DFT results

Formula & Symmetry & Theory & Volume per atom [Å3/atom] \\
\hline
Ga$_{2}$TeS$_{4}$ & C2/m, no. 12 & r²SCAN+D3(BJ) & 23.5 \\